Calculated properties

## Mo in Im-3m, (110) surface, 8.9 Å film
r2SCAN+rVV10 results
theoretical VBM–CBM gap: 0.00 eV
observed: bulk Mo (Im-3m): band gap = 0 eV (a metal, no gap)

## ordered Mg₀.₅Zn₀.₅Se in P3m1, #156, neutral missing zinc atom (v_Zn) (site 1 of 3), 36-atom host supercell, chemical potentials taken from the elemental phases
DFT (PBEsol) results
defect formation enthalpy ΔHf: 3.58 eV

## W3Mo2 in C2/m, (100) surface, 19.2 Å film
revPBE results
average DOS within approximately ±0.2 eV of the Fermi level: 0.662 states/eV per atom

## alpha-ScHO₂, (010) surface plane, slab thickness = 8.1 Å
DFT (PBE) results
E_surf: 1.29 J m-2

## hexagonal CdTe, (101̄0) surface plane, slab thickness = 16.2 Å
DFT-LDA results
remark: doubtful: it includes the strain energy of another functional's geometry
E_surf: 0.30 J m-2

## InGaNSb in R3m, (11-20) surface, 3.9 Å film
r2SCAN meta-GGA results
E_surf: 0.28 J m-2

## skippenite (Bi₂Se₂Te) in R3̄m, #166, nanosheet, 3L
PBE+D3(BJ) results
mean nearest-neighbor separation: 2.944 angstrom
vertical distance between the top and bottom atoms: 26.62 angstrom
mean spacing of neighbouring layers: 9.668 angstrom

## Rh, film, in (112̄0) orientation,, t ≈ 8 Å, outermost Rh atoms replaced with Pd
RPBE+SOC results
average DOS within approximately ±0.2 eV of the Fermi level: 1.935 states/eV per atom

## Fe₃Co₂Ni in P4/mmm, #123
SevenNet-l3i5 (machine-learned potential) results
ΔEf: -0.12 eV/atom

## orthorhombic ZnGeN₂ in Pna2₁, #33, (100) surface plane, slab thickness = 10.8 Å
DFT-LDA results
electron affinity χ: 4.64 eV

## In2GaAlAs4 in R3m, neutral In vacancy (site 2 of 2), 32-atom cell, from the pure elements
DFT (PBE) results
remark: doubtful: it includes the strain energy of another functional's geometry
defect formation enthalpy ΔHf: 2.32 eV

## BiSbSe2Te in R3m, sheet, 2 layers
r2SCAN+D4 results
remark: doubtful
electron affinity χ: 4.64 eV

## cubic Laves phase SrIr₂, neutral missing iridium atom (v_Ir), 24-atom host supercell, Sr-rich regime
DFT (PBEsol) results
defect formation enthalpy ΔHf: 0.83 eV

## CoNi₂Si₆ in P3̄m1, #164
r2SCAN meta-GGA results
remark: doubtful: it includes the strain energy of another functional's geometry
ΔEf: -0.40 eV/atom

## AlBAs₂ in P4̄m2, #115
DFT (PBE) results
remark: doubtful: the cell and its end members may not have kept one structure
E_mix (ref. BAs and AlAs, both F4̄3m): 215.4 meV/atom

## tetragonal MoSi₂
DFT (PBEsol) results
cell length a: 3.192 angstrom
unit cell dimension c: 7.824 angstrom
crystal density: 6.338 g cm⁻³
mean nearest-neighbor separation: 2.587 angstrom
minimum atomic pair distance r_min: 2.581 angstrom
observed: a = 3.206, c = 7.877 Å (tetragonal), density = 6.3 g/cm³ (C11b)

## MoRu₂Co in P4/mmm, #123, neutral missing molybdenum atom (v_Mo), 32-atom host supercell, chemical potentials taken from the elemental phases
SCAN results
remark: doubtful: it includes the strain energy of another functional's geometry
defect formation enthalpy ΔHf: 3.51 eV

## Mg2Zn3O5 in R-3m, Y substituting for Mg, 1 in 8
DFT (PBE) results
theoretical maximum gap around the Fermi energy: 1.693 eV
theoretical electronic gap between occupied and empty levels: 0.000 eV
observed: Zn0.6Mg0.4O (alloy, wurtzite, P63mc): optical gap = 4.35 eV (film, 298 K, approximate, excitonic absorption edge, barrier layers, optical transmittance)

## Ga₄PN₃ in P4̄3m, #215
DFT (PBEsol) results
remark: doubtful: it includes the strain energy of another functional's geometry
E_mix (ref. GaN and GaP, both F4̄3m): 201.5 meV/atom

## NbWMo₂Se₈ in Pmm2, #25
r2SCAN+D3(BJ) results
average DOS within approximately ±0.4 eV of the Fermi level: 0.257 states/eV per atom

## monoclinic HfO2 in P21/c, neutral Hf vacancy, 24-atom cell
DFT (PBE) results
total spin magnetic moment of the cell: 4 Bohr magnetons
largest local spin magnetic moment μ_spin: 0.756 Bohr magnetons

## InAlS3 in R3c, Sb substituting for S, 1 in 18
PBE+D3(BJ) results
remark: doubtful: it includes the strain energy of another functional's geometry
substitutional energy: 2.95 eV

## Pd5PtGe3 in Amm2, (010) surface, 11.5 Å film
DFT (PBEsol) results
mean nearest-neighbor separation: 2.475 angstrom
extent of the slab's atomic coordinates along the surface normal: 9.848 angstrom
minimum atomic pair distance r_min: 2.405 angstrom

## LiAlO₂ in P4₁2₁2, #92, (001) surface plane, slab thickness = 7.9 Å
PBE+D3(BJ) results
VBM depth below vacuum: 6.28 eV

## L12 PtAu₃, neutral antisite gold on the platinum sublattice (Au_Pt), 32-site supercell
DFT (PBE) results
remark: doubtful
average DOS within approximately ±0.4 eV of the Fermi level: 0.373 states/eV per atom

## MgZn₅O₆ in P3m1, #156, fluorine replacing oxygen (F_O) (site 2 of 6), 1 of 18 replaced
r2SCAN meta-GGA results
theoretical electronic gap between occupied and empty levels: 0.000 eV

## Sb₄SSe₂Te₃, bromine replacing selenium (Br_Se) (6-fold site) in a sheet, 1 of 4 replaced
r2SCAN meta-GGA results
remark: doubtful
WF: 4.33 eV

## TaW, film, in (100) orientation,, slab thickness of about 8 Å
DFT (PBE) results
WF: 4.00 eV

## Bi₂OS₂ in P4/nmm, #129
DFT-LDA results
mean atomic volume: 21.3 Å3/atom

## B2 NiAl in Pm3̄m, #221
r2SCAN meta-GGA results
average DOS within approximately ±0.4 eV of the Fermi level: 0.416 states/eV per atom

## Pb₇S₅Te₂ in P1̄, #2, neutral copper interstitial (Cuᵢ), 28-site supercell
DFT (PBEsol) results
largest atomic shift in the host crystal: 0.282 angstrom

## CoCrS₂Br₂ in Pmm2, #25, nanosheet, 2L
rev-vdW-DF2 results
largest local spin magnetic moment μ_spin: 2.765 Bohr magnetons